V_OH defect (one H inside an O vacancy) in a-In-Ga-Zn-O with In:Ga:Zn = 1:2:1, mean over 6 sites with 1 In + 2 Ga around the site by HSE06 (remark: a learned potential made the glass; not checked against measurements) -> reaction energy per H for filling the vacancy from H2 gas (negative = favorable), charge state +2 when empty and +1 when filled, Fermi level at the CBM -0.33 eV
reaction Ru(chd)(CO)3* + O* → Ru(CO)3* + cyclo[CH(O)CH2CH2CHCHCH]* on Ru(10-15), chd: 1,3-cyclohexadiene by rev-vdW-DF2 (remark: this method missed its lab check; the barrier may be far too high, as the path may not begin at the reactant's lowest pose; only an estimate, as no saddle converged) -> E_act vs. separately adsorbed reactants 2.64 eV
amorphous form of InGaZnO4, Ga atom (bonded to 5 O; to 4 O without the defect; 2.82 Å from the defect) at an O vacancy holding two H (charge +2; as one H on metal and a hydroxyl; the missing O was bonded to 2 In, 1 Ga and 1 Zn; nearest metals Ga at 2.0 Å, In at 2.2 Å, Zn at 2.5 Å, In at 2.5 Å and Zn at 3.2 Å) by r²SCAN (remark: such values missed their lab check; a learned potential made the glass) -> ⁷¹Ga C_Q 20.9 MHz, electric field gradient asymmetry parameter 0.54
thermal ALD of Ir on Ir(111) from Ir(CH2CHCHCH2)Cp, then O2, then CH3OH, doses: 10 Pa for 2 s then 100 Pa for 10 s then 100 Pa for 10 s, with 5 s purges by a mean-field microkinetic model on rev-vdW-DF2 (worse than guessing on published processes) (remark: this model missed its lab check; the model has no sink for the precursor's carbon, so any that stays limits growth; etching; that may be false, as this functional puts deposition too far uphill; the outcome rests on a by-product's vapour pressure, which is very unsure; etching may be this functional's error) -> net areal density of Ir atoms added per cycle at 400 °C -6.6 atoms/nm²
TiO2 (rutile), (110) film strained 25% of the way to the lattice of SnO2, space group Imma by r²SCAN+rVV10 (remark: not checked against measurements; its symmetry isn't settled) -> calculated VBM–CBM gap 2.21 eV
amorphous HfO2 with 6.7 OH per nm², reaction O-H* + Hf(NMe2)4 → O-Hf(NMe2)3* + HNMe2 (Hf(NMe2)4 = tetrakis(dimethylamido)hafnium) at a full inhibitor layer of aniline (bound by aniline + OH* → C6H6N* + H2O; 4.2 per nm²), less one molecule per cell,, 1.19 nm² cell, gas at 10 Pa by transition-state theory on r²SCAN+rVV10 (remark: not checked against measurements; a surface atom is drawn up, over an unknown barrier; an unconfirmed saddle; one patch of a glass that a learned potential made; with estimated vibrations) -> log10(net TOF / s⁻¹) at 150 °C, without competing reactions -10.1, log10(net TOF / s⁻¹) at 250 °C, without competing reactions -9.3, log10(net TOF / s⁻¹) at 350 °C, without competing reactions -8.8
single W adatom on W(110) with a 3:1 W:Sb mixed surface layer by r²SCAN+rVV10 (remark: the added element's arrangement is assumed) -> d_min(adatom–W) at the saddle point of the lowest-energy hopping path 2.37 Å, vertical distance above the clean surface's outermost atom at the saddle of the minimum-barrier hop 0.68 Å, Bader charge at the transition state for the most favourable hop 0.00 e, abs(μ_spin) on the adatom (Hirshfeld, easiest-hop saddle) 0.74 Bohr magnetons
gaseous NHtBu, name: tert-butylaminyl radical by ωB97X-D3(BJ) -> energy of zero-point vibrations 3.669 eV
niobium(III) nitride (P-6m2), vacancy-mediated Ru diffusion, on Nb's site, paired with a vacancy of Nb by optB86b-vdW on r²SCAN geometries (remark: not checked against measurements; activation energies built on it missed their lab check) -> in-plane migration barrier, (001) plane 3.16 eV, upper bound on the 3D migration barrier 3.94 eV, highest saddle-point energy for solute jumps, relative to the most stable solute–vacancy pair 3.06 eV
SiCl2 adsorbed on the clean Rh(111) surface, coverage 1.01 per nm², reacted: split into SiCl (on Rh) and Cl (on Rh), 1 Si-Cl bond opened by rev-vdW-DF2 (remark: the same calculation in r2SCAN+rVV10 missed its lab check; other products may be lower) -> adsorption energy with surface reaction, referenced to the gas-phase molecule (exothermic negative) -3.98 eV
alpha-aluminium oxide (R-3c), Au interstitial defect, net spin 0 μB at charge +1 and 1 μB at charge 0, in a metastable form at charge 0 by DD-r²SCAN (remark: one charge is never the lowest (negative U); it has rearranged away from the named sites; from an extrapolated curve; such barriers missed their lab check, and real ones can be far lower) -> height of the crossing point above the initial-state minimum in the configuration coordinate diagram, electron capture at q = +1 0.01 eV, ΔEb for e⁻ capture (Marcus), initial charge state +1 0.00 eV
rhodium aluminide (Pm-3m), randomly distributed C interstitials, 6.1 per 100 lattice sites by r²SCAN on PBEsol geometries (remark: a cell changed shape, which a film might not allow) -> N(EF) 0.31 states/(eV atom)
Al-Y compound Al3Y (P63/mmc), carbon displaced off-center from the aluminum lattice site by r²SCAN (remark: another form has nearly the same energy) -> Ω_rel (supercell size: 288 sites) -5.8 Å³, shortest defect–Al distance 1.99 Å, off-centre displacement of the C defect atom from its site 1.43 Å, net atomic charge of the C defect atom from Bader analysis -3.26 e
amorphous Si3N4 with 4.3×10¹⁴ cm⁻² NH2 and 4.3×10¹⁴ cm⁻² NH, reaction N-H* + HfCp(NMe2)3 → N-Hf(C5H5)(NMe2)2* + HNMe2 (HfCp(NMe2)3 = (cyclopentadienyl)tris(dimethylamido)hafnium) at a full inhibitor layer of CF3COOH (bound by CF3COOH + NH2* → C2O2F3* + NH3; 3.4 per nm²), 1.16 nm² cell, gas at 10 Pa by transition-state theory on HSE06-D3(BJ)//r²SCAN+rVV10 (remark: not checked against measurements; from a constrained structure, not a true saddle; its edge-sharing tetrahedra may be unusually reactive; one patch of a glass that a learned potential made; the slab has a lower form; with estimated vibrations) -> log10(net TOF / s⁻¹) at 150 °C, without competing reactions -31.7, log10(net TOF / s⁻¹) at 250 °C, without competing reactions -26.5, log10(net TOF / s⁻¹) at 350 °C, without competing reactions -22.9
reaction Ni(tmeda)Cl2* → Ni(CH3N(CH3)CH2CHN(CH3)CH3)Cl2* + H* on Al/Ni-terminated NiAl(110), tmeda: tetramethylethylenediamine by harmonic transition-state theory on optB88-vdW//rev-vdW-DF2 (remark: the same calculation in rev-vdW-DF2 missed its lab check on barriers) -> log10 of the rate constant of the forward reaction in s⁻¹ at 200 °C -8.8, log10 of the rate constant of the forward reaction in s⁻¹ at 300 °C -4.9, log10 of the rate constant of the forward reaction in s⁻¹ at 400 °C -2.2, log10 of the reverse reaction rate per site in s⁻¹ at unit coverages and 300 °C -9.5, log10 of the probability of reaction per surface impingement from the gas at 300 °C -6.5
gas-phase dissociative ionization e⁻ + GaCl(OiPr) → GaCl + OiPr⁺ (rearranged) + 2 e⁻ by B2GP-PLYP-D3(BJ)//ωB97X-D3(BJ) (remark: not checked against measurements) -> 0 K thermochemical threshold energy 7.24 eV
oxygen interstitial defect in amorphous In-Ga-Zn oxide of metal composition In:Ga:Zn = 1:3:2, at a site where it rests at charge 0 as a peroxide ion, with O bonded to Ga at 1.87 Å, Zn at 2.05 Å, and O bonded to Zn at 2.07 Å, In at 2.14 Å by r²SCAN (remark: a learned potential made the glass; not checked against measurements, and a related check on crystals missed; the RPA puts such levels lower in energy; one site in one model) -> (0/2-) CTL below the CBM 1.02 eV
α-quartz silicon(IV) oxide (P3221), complex of a C-on-Si substitution and a H interstitial defect, charge -1, C1 symmetry, local vibrational mode: the 4th highest of 6, in a phonon gap by r²SCAN (remark: its lab check passed, but had no case like this) -> change in harmonic wavenumber when the defect's carbon-12 atom is replaced by carbon-13 -10.8 cm-1
tantalum monoarsenide (I41md), freestanding 0.69 nm thick membrane with (100) surface orientation, made, 4 atomic layers, 300 K, current along [010] by PBEsol + non-self-consistent spin-orbit coupling on rescaled r²SCAN geometries (remark: not checked against measurements; very sensitive to the Fermi level) -> ballistic conductance per width G/W at -0.2 eV relative to the Fermi level 3.89 G₀/nm, ballistic conductance per width G/W at -0.1 eV relative to the Fermi level 3.22 G₀/nm, ballistic conductance per width G/W at +0.1 eV relative to the Fermi level 1.82 G₀/nm, ballistic conductance per width G/W at +0.2 eV relative to the Fermi level 3.05 G₀/nm
Ca (single atom) / free-standing pristine 1L 1T-PtS2, at its deepest site by r²SCAN+rVV10 -> out-of-plane distance from the centre plane of the sheet 2.71 Å, Ca Bader charge 1.50 e, Ca magnetic moment (Hirshfeld) 0.00 Bohr magnetons, total spin moment of the cell 0 Bohr magnetons, minimum Ca–S separation 2.61 Å, minimum Ca–Pt separation 2.82 Å
rhenium–lead neutral-atom pair in isolation, lowest electronic state found, head-on collision, by centre-of-mass energy by scalar-relativistic Hartree-Fock (remark: not checked against measurements; lacks spin-orbit coupling, which matters here) -> internuclear separation at closest approach for E = 1 eV 2.303 Å, internuclear separation at closest approach for E = 3 eV 2.155 Å, internuclear separation at closest approach for E = 10 eV 1.902 Å, internuclear separation at closest approach for E = 30 eV 1.629 Å, internuclear separation at closest approach for E = 100 eV 1.312 Å
clean Cu2O(111), ordered monolayer of the thiol C12H10S (R-SH → RS* + H*, R = biphenyl-4-yl, H* on a surface anion) by r²SCAN+rVV10 on rev-vdW-DF2 geometries (remark: not checked against measurements; a non-stoichiometric surface may be more stable; a small difference, which magnifies errors; at one density or more, the molecules pull a cation off the surface, and may etch it; at one density or more, includes a rearrangement of the surface) -> differential reaction energy per molecule from 3.23 to 4.84 molecules/nm² (negative = favorable) -1.5 eV
Al(CH3CH(CH2)CH3)2Cl adsorbed on Al-terminated Al3Ti(110) by detailed balance with unit sticking on rev-vdW-DF2 (remark: this method missed its lab check on binding energies; some starts fell apart, so it may be short-lived) -> log10 of the desorption rate constant in s⁻¹ at 200 °C 3.7, log10 of the desorption rate constant in s⁻¹ at 300 °C 6.3, log10 of the desorption rate constant in s⁻¹ at 400 °C 8.1
reaction SiH4(a) → SiH3(a) + H(a) on δ-Ni2Si(100), Ni termination, b < a < c axis convention by rev-vdW-DF2 (remark: not checked against measurements) -> reaction energy for separately adsorbed reactants and products -0.44 eV
AlH(CH3)2F* + RuF4* → Ru(CH3)F4* + AlH(CH3)F* step on the (100) surface of RuAl with Al termination by harmonic transition-state theory on RPBE//rev-vdW-DF2 (remark: the barrier may be too low, as DFT didn't follow the whole path) -> lg(kf/s⁻¹) at 200 °C, site-normalised, unit coverages -3.2, lg(kf/s⁻¹) at 300 °C, site-normalised, unit coverages -0.4, lg(kf/s⁻¹) at 400 °C, site-normalised, unit coverages 1.5, log10 of the reverse reaction rate per site in s⁻¹ at unit coverages and 300 °C -0.1
gas-phase reaction Cu(nacnac)(CNMe) → Cu(nacnac) + CNMe, CNMe: methyl isocyanide, nacnac: N,N'-dimethyl-2,4-pentanediiminato by a collision-limit estimate on ωB97M-V//PBE0-D3(BJ) (remark: not checked against measurements) -> upper-limit estimate of log10(k∞ / s⁻¹) at T = 200 °C 2.8, upper-limit estimate of log10(k∞ / s⁻¹) at T = 300 °C 5.3, upper-limit estimate of log10(k∞ / s⁻¹) at T = 400 °C 7.1
Cu5Sn2S7 (copper tin sulfide) (C2), r2SCAN structure, axes b < c < a by HSE06 + Boltzmann transport with a constant relaxation time (remark: the same calculation in r2SCAN missed its lab check on Hall coefficients for a constant mean free path) -> orientation-averaged normal Hall coefficient at 295 K (low field, negative for n-type conduction) 14.6 ×10⁻¹⁰ m³/C
vanadium–iridium neutral-atom pair in isolation, lowest electronic state found, spin-unrestricted by scalar-relativistic MP2 (remark: less sure, as one determinant describes the pair poorly; unlike r2SCAN's) -> 2M_S at R = 1.8 Å 0.00
surface reaction CH2C(CH2)N_ads → CH2CN_ads + CH2_ads over Cu(111) by rev-vdW-DF2 (remark: this method missed its lab check) -> activation energy (Ea) relative to the adsorbed reactant state 1.27 eV
initially bare Ag(111), after adsorbing 6.9 Cl per nm², 0.86 nm² cell by rev-vdW-DF2//r²SCAN+rVV10 (remark: r2SCAN+rVV10 missed its lab check on level shifts) -> vacuum level relative to the Fermi level 6.51 eV, change in work function from the unmodified surface 1.77 eV
gas-phase reaction VCp2 → VCp + Cp by r²SCAN-D4//PBE0-D3(BJ) (remark: not checked against measurements) -> enthalpy of bond dissociation at 298 K 486.5 kJ mol⁻¹
gaseous LaH(vinyl)2⁺, doublet, rearranged, cation of: hydridodivinyllanthanum by ωB97X-D3(BJ) -> energy of zero-point vibrations 2.477 eV